Computed values

At the HISS level, O-deficient site (V_O) with added S close to the a-HfO2/a-In3GaZn2O8 interface (0.1 Å from interface 1 on the amorphous HfO2 side) (remark: one site in one model; a metastable level in HSE06; includes a wider rearrangement of the stack; the same calculation in HSE06 missed its lab check) shows a (+3/+2) charge transition level above the VBM of amorphous In3GaZn2O8 of 1.66 eV.
According to r2SCAN-D4//ωB97X-D3(BJ), the gas-phase electron-impact dissociative ionization e + GaH2(NiPr2) → GaH(NiPr2)⁺ + H + 2e (remark: not checked against measurements) has a reaction threshold energy from thermochemistry at 0 K of 9.25 eV.
According to r2SCAN, an O atom (bonded to 2 In and 2 Ga; 3.54 Å from the defect) at an O vacancy holding one H (charge -1; as H on metal; the missing O was bonded to 3 In and 1 Ga; nearest metals In at 2.0 Å, Ga at 2.1 Å, In at 2.2 Å, In at 2.4 Å and Ga at 3.2 Å) in amorphous In-Ga oxide (In:Ga = 1:1) (remark: not checked against measurements; a learned potential made the glass; it may ionize in a larger cell; metals trap two of the electrons, and in HSE06 such forms are almost never as stable as charge +1; without the cell's charged background, about 0.2 eV higher per unit of positive charge; with the core hole its sign may differ) has an initial-state O 1s core-level binding energy shift relative to the O average in the defect-free film of 0.01 eV and a ΔE_B(O 1s, initial state) with respect to the same site in the defect-free cell of -0.17 eV.
At the r2SCAN+rVV10//rev-vdW-DF2 level, the decomposition of an adsorbed EtCp ligand to adsorbed cyclo[C(CHCH3)CHCHCHCH] and adsorbed H on Ir(211) (remark: not checked against measurements) shows a ΔE_r (each adsorbed species calculated separately) of -0.69 eV.
At the r2SCAN+rVV10 level, wurtzite-type ZnO with cadmium substituted on 50% of the cation sites (fully relaxed, one Zn24Cd24O48 SQS, uniform switching through the layered hexagonal (P6_3/mmc) structure) shows an average relative displacement of anions and cations on polarization reversal of 1.230 Å and an effective anion charge averaged over the switching path of -2.01 e.
At the transition-state theory on rev-vdW-DF2//r2SCAN+rVV10 level, the reaction HfCpCl3 → Hf(C5H5)Cl2* + Cl* (HfCpCl3 = trichloro(cyclopentadienyl)hafnium) at a full inhibitor layer of (dimethylamino)trimethylsilane (bound by SiMe3(NMe2) → SiC5H14N* + ½ H2; 1.9 per nm²), less one molecule per cell, on clean (0001) surface of ruthenium (10 Pa gas pressure, 1.57 nm² cell) (remark: not checked against measurements; an unconfirmed saddle; with estimated vibrations) shows a k_B T² d ln k/dT for the reaction from the adsorbed state at 250 °C of 0.21 eV, a log10 of the forward rate constant from the adsorbed state (s⁻¹) at 250 °C of 11.1, a lg(k_rev/s⁻¹), T = 250 °C of 10.8 and a log10 of the site-normalised forward rate (s⁻¹) at 250 °C, reverse step neglected of 4.1.
According to RPBE, a Li atom occupying a Ni lattice site in MnP-type nickel monosilicide (remark: not checked against measurements) has a trace of the relaxation volume tensor of 2.9 Å3, a strain derivative of the formation energy under tensile biaxial strain in the (001) plane of -34 meV/% and a strain coefficient of the formation energy for uniaxial stress along [100], tension positive of -11 meV/%.
At the r2SCAN+rVV10 level, a free-standing (011) film of 8 cation layers cut from polar orthorhombic (Pca21) ZrO2 (polar axis c, 1×2 cell, with 1 × (OH⁻ added on the positive face and H⁺ added on the negative face) per 76 Å² cell) (remark: not checked against measurements) shows an effective CN in cation plane 7, counted from the surface toward which the polarization points of 6.3 and an effective CN in cation plane 8, counted from the surface toward which the polarization points of 5.3.
According to rev-vdW-DF2 with spin-orbit coupling, a parallel bilayer of CdI2-type CaCl2 on InSe in AbbA BcA stacking (stacking listed bottom to top, anions in uppercase, layers strained to a common in-plane lattice constant) (remark: not checked against measurements) has a valence band edge E_v relative to the upper vacuum level (at fractional position 0.19 along the line from Γ to K) of -5.979 eV, a wavefunction weight on layer 1 from the bottom at the valence band edge E_v of 97 %, a wavefunction weight on layer 2 from the bottom at the valence band edge E_v of 3 %, a conduction band edge at Γ with respect to the vacuum level above the slab of -4.538 eV, a proportion of the conduction-band-edge state localised in layer 1 from the bottom of 97 % and a proportion of the conduction-band-edge state localised in layer 2 from the bottom of 3 %.
According to PBE0-D3(BJ), the gas-phase reaction SiH3(OSiMe3) → SiH2 + SiMe3(OH) (remark: not checked against measurements) has a 298 K reaction enthalpy of 335.1 kJ/mol and a ΔrS(298 K, 1 bar) of 152 J/(mol K).
According to r2SCAN, an O atom (bonded to 4 In; 3.71 Å from the defect) at an O vacancy holding one H (charge +1; as H on metal; the missing O was bonded to 3 In and 1 Ga; nearest metals Ga at 1.7 Å, In at 2.2 Å, In at 2.5 Å, Ga at 3.3 Å and In at 3.4 Å) in amorphous In-Ga oxide (In:Ga = 3:1) (remark: such values missed their lab check; a learned potential made the glass) has an oxygen-17 quadrupolar coupling C_Q of -2.51 MHz and a η (EFG) of 0.45.
According to HSE06, wurtzite GaN co-doped with Ca (8.33% of cation sites) and Sn (8.33% of cation sites) (fully relaxed, single Ga40Ca4Sn4N48 SQS, single domain) (remark: not checked against measurements) has a stiffness tensor element c11 of 311 GPa, a stiffness tensor element c12 of 123 GPa, a stiffness tensor element c13 of 101 GPa, a stiffness tensor element c33 of 317 GPa and a stiffness tensor element c44 of 84 GPa.
At the HSE06 level, a vacant Ge site in rutile germanium(IV) oxide (charge -3, spin 1/2, about C1 symmetry, nucleus: Ge with 6 O at 1.86 to 1.92 Å, 1.92 Å from the atom with the most spin) (remark: the isotropic part lacks core polarization) shows a ⁷³Ge hyperfine principal value A_1 (ordered by increasing magnitude) of 10.5 MHz, a ⁷³Ge hyperfine principal value A_2 (ordered by magnitude) of 10.6 MHz and a largest-magnitude principal value of the ⁷³Ge hyperfine tensor of 11.4 MHz.
According to r2SCAN-D4//ωB97X-D3(BJ), the gas-phase dissociation Si(CH2tBu)Cl3 → SiCl3 + CH2tBu (remark: not checked against measurements) has a bond strength (BDE, 0 K) of 3.49 eV.
At the r2SCAN + T-matrix and Boltzmann transport level, S on a lattice site in diamond-cubic germanium (Fd-3m) (neutral charge state) (remark: this method missed its lab check; rough, as its electronic state depends on the k-points; sensitive to a small gap between the defect's levels) shows a critical defect concentration for a 10% drop in κ_L at 300 K of 7.7e+18 per cm³ and a critical defect concentration for a 50% drop in κ_L at 300 K of 1.2e+20 per cm³.
According to r2SCAN + T-matrix and Boltzmann transport, an As atom occupying a N lattice site in wurtzite aluminium nitride (defect charge +1, spin moment 1 μ_B, n_def = 1×10²⁰ cm⁻³, scattering by free carriers excluded, direction-averaged) (remark: this method missed its lab check on dopants that give free carriers; the defect's scattering is probably a little low; leaves out scattering by the defect's spin or reorientation) has a k_L (T = 300 K, boundary scattering length 20 nm) of 24.7 W/m-K, a k_L (T = 300 K, boundary scattering length 100 nm) of 44.4 W/m-K and a k_L (T = 300 K, boundary scattering length 1000 nm) of 63.7 W/m-K.
At the optB88-vdW//rev-vdW-DF2 level, hydrogen transfer from adsorbed SiHCl to the Si-terminated HfSi(210) surface (b < c < a setting) to form adsorbed SiCl (remark: not checked against measurements) shows a ΔE_r (each adsorbed species calculated separately) of 0.22 eV.
According to transition-state theory on rev-vdW-DF2//r2SCAN+rVV10 (no better than guessing on published processes), the initial uptake of HfCl4 after the inhibitor 1,2,4-triazole (100 Pa; a layer with a one-molecule gap in each cell wherever it stays) on bare W(110) versus amorphous Si3N4 with 4.3 NH2 and 4.3 NH per nm² (precursor at 10 Pa) (remark: this method missed its lab check on sticking probabilities; first steps on ideal surfaces, not a film's selectivity; one patch of a glass that a learned potential made; the slab has a lower form; this approach missed its lab check on selectivity; uptake on Si3N4 may be too high; uptake on W(110) may be too high) has a log10 of the relative uptake rate on W(110) versus Si3N4 at 150 °C of 0.0, a log10 of the relative uptake rate on W(110) versus Si3N4 at 250 °C of 0.0 and a log10 of the relative uptake rate on W(110) versus Si3N4 at 350 °C of 0.0.
According to HSE06 on r2SCAN geometries, a Ga atom (neighbours O at 1.83, 1.85, 1.86 and 1.92 Å; nearest metal Zn at 2.89 Å; 6.32 Å from the defect) at an O vacancy holding one H (charge 0; as H on metal; the missing O was bonded to 3 In and 1 Zn; nearest metals In at 2.1 Å, Zn at 2.3 Å, In at 2.5 Å, In at 2.8 Å and Ga at 3.0 Å) in InGaZnO4 in the amorphous phase (remark: a learned potential made the glass; this form is never the stable one in HSE06) has a s-channel spin population in the atom's projector augmented-wave sphere of -0.002 electrons, an on-site p spin magnetisation within the PAW radius of -0.001 electrons and a l = 2 spin population in the atom's PAW augmentation sphere of 0.006 electrons.
At the rev-vdW-DF2 level, B in place of one Ru atom 2.2 Å below the Ru/Si-terminated CsCl-type RuSi(110) surface (B relaxes off the site) (remark: this method missed its lab check on pure metals) shows a reaction energy of B-for-Ru substitution by BH3 gas, with 3/2 H2(g) and solid Ru as by-products of 1.67 eV and a ΔE_seg (this site minus the equivalent site at 4.2 Å depth) of -1.01 eV.
According to PBE0-D3(BJ), the gas-phase reaction AgH → Ag + H (remark: not checked against measurements) has a reaction enthalpy for bond cleavage at 298 K of 214.6 kJ/mol and a ΔrS(298 K, 1 bar) of 83 J/(mol K).
According to r2SCAN+rVV10, wurtzite-type AlN with scandium substituted on 50% of the cation sites ((0001) layer under equibiaxial strain of +1%, one Al24Sc24N48 special quasi-random cell, domain-wall-free polarity inversion through the h-BN-like layered structure) has a cell volume per cation at the saddle point of 22.37 Å3, an axial ratio c/a of the saddle-point configuration of 1.293 and a calculated E_gap (at the transition state) of 1.31 eV.
At the CCSD(T)//PBE0-D3(BJ) level, the gas-phase reaction TeHI → TeH + I (remark: spin-orbit coupling is treated only roughly) shows a reaction enthalpy for bond cleavage at 298 K of 153.1 kJ/mol.
According to HSE06, interstitial N in cubic diamond (carbon) (lowest-energy structure taken separately for each charge) has a formation enthalpy change ΔH_f of the defect (q = +1, E_F = E_VBM) at -1.5% hydrostatic volumetric strain of 430 meV, a formation enthalpy change ΔH_f of the defect (q = +1, E_F = E_VBM) at +1.5% hydrostatic volumetric strain of -418 meV, a change in defect formation energy at -2% biaxial strain in the (001) plane, most favorable orientation, charge state +1, Fermi level at the VBM of 457 meV, a change in defect formation energy at +2% biaxial strain in the (001) plane, most favorable orientation, charge state +1, Fermi level at the VBM of -1240 meV, a change in defect formation energy at -1% strain under uniaxial stress along [110] for charge state +1, most favorable orientation, Fermi level at the VBM of 112 meV and a change in defect formation energy at +1% strain under uniaxial stress along [110] for charge state +1, most favorable orientation, Fermi level at the VBM of -310 meV.
According to vdW-DF2, Hf(OiPr)4 adsorbed on Mo(110), with half a layer of O in threefold hollows (2×1) (coverage 0.55 per nm², intact) has a d_min(Hf_ads-O_surf) of 2.20 Å.
At the rev-vdW-DF2 level, AlCl3 on unpassivated, bare Ni(100) (non-dissociative adsorption, θ = 1.04 nm⁻²) (remark: at best metastable, as a reacted form is lower in r2SCAN+rVV10) shows a d_min(Al_ads-Ni_surf) of 2.31 Å.
According to scalar-relativistic PBE0, a pair of neutral In and Sb atoms in vacuum (lowest electronic state found, classical scattering, repulsive part of the potential, vs. center-of-mass energy) (remark: not checked against measurements) has a momentum-transfer cross section at 100 eV of 5.44 Å², a momentum-transfer cross section at 300 eV of 3.59 Å², a momentum-transfer cross section at 1000 eV of 2.05 Å² and a momentum-transfer cross section at 3000 eV of 1.11 Å².
At the r2SCAN level, an O atom (bonded to 1 In and 2 Ga; 2.53 Å from the defect) at interstitial H (charge -1; as a hydroxyl; nearest metals Ga at 2.5 Å, Ga at 2.6 Å, Ga at 2.6 Å, In at 2.9 Å and In at 2.9 Å) in In-Ga-Zn oxide (amorphous, 2:3:1 metal atomic ratio) (remark: not checked against measurements; a learned potential made the glass; it may ionize in a larger cell; metals trap two of the electrons, and in HSE06 such forms are almost never as stable as charge +1; without the cell's charged background, about 0.2 eV higher per unit of positive charge; with the core hole its sign may differ) shows an initial-state O 1s core-level binding energy shift relative to the O average in the defect-free film of -0.38 eV and a ΔE_B(O 1s, initial state) with respect to the same site in the defect-free cell of -0.07 eV.
At the HSE06+D3(BJ) level, a Mo vacancy near the interface of h-BN on monolayer MoS2 (3.1 Å into the 2D MoS2 monolayer from interface 2, 6 S nearest neighbours) (remark: one site in one model; one charge is only metastable; the carrier is trapped on other atoms nearby; not converged with the cell's size; a broken-symmetry spin state; this method missed its lab check) shows a vertical level above valence band of monolayer MoS2 (charge +2 to +1) of -0.24 eV, a Franck-Condon shift in the final state of the +2 → +1 charge transition of 0.08 eV, a vertical level above valence band of monolayer MoS2 (charge +1 to +2) of -0.45 eV, a Franck-Condon shift in the final state of the +1 → +2 charge transition of 0.13 eV and a mass-weighted displacement ΔQ between charge states +2 and +1 of 9.3 amu^½ Å.
According to r2SCAN molecular dynamics, the recoil ejection of TiO from the surface of initially bare TiN(100), then modified (N replaced by O: 1.4 per nm²) (kick along the outward normal to the group TiO as a whole with ligands that it shared with its neighbours, which has 4 Ti-N and 4 O-Ti bonds to the surface and whose Ti lies 0.20 Å below the highest atom, 0.71 nm² cell at 0 K, one trajectory after a recoil of 11.17 eV) has a normal translational energy of TiO at t = 109.96 fs of 1.01 eV and a normal translational energy of TiO at t = 139.62 fs of 0.80 eV.
At the PBE0-D3(BJ)//ωB97X-D3(BJ) level, electron-attachment-induced dissociation of gaseous GeF into F⁻ and a neutral germanium atom (remark: not checked against measurements; an atom's spin-orbit lowering may be too small) shows a reaction threshold energy from thermochemistry at 0 K of 1.96 eV.
At the r2SCAN level, a Zn atom (bonded to 4 O; to 5 O without the defect; 2.36 Å from the defect) at an O vacancy holding one H (charge -1; as H on metal; the missing O was bonded to 4 Zn; nearest metals Zn at 1.8 Å, Zn at 1.9 Å, Zn at 2.4 Å, Zn at 2.6 Å and Zn at 3.2 Å) in amorphous indium zinc oxide with an atomic In:Zn ratio of 1:5 (remark: such values missed their lab check; a learned potential made the glass; it may ionize in a larger cell; metals trap two of the electrons, and in HSE06 such forms are almost never as stable as charge +1) shows a ⁶⁷Zn quadrupolar coupling constant C_Q of -17.7 MHz and a η (EFG) of 0.41.